Within r2SCAN, MgPt3O6 (space group Cmmm, No. 65) is found to have a net moment of 0.00 μB per atom.